Simulation summary

compound; case; theory; remark; shortest Si–Ge bond length [Å]; length of the longest silicon–germanium bond [Å]; silicon–fluorine bond distance to the adsorbate [Å]
Si0.5Ge0.5(100)-(2×1), with one Cl on each dimer atom; "surface Si atom (bonded to 3 Ge, and to F of the adsorbate; 3.3 Å below the adsorbate-free surface's top heavy atom) beside reacted ClF3 (split into Cl (on Si) and 3 × F (on Si)), coverage 0.82 per nm²"; r2SCAN+rVV10; "one random arrangement of the alloy; other products may be lower"; 2.35; 2.40; 1.61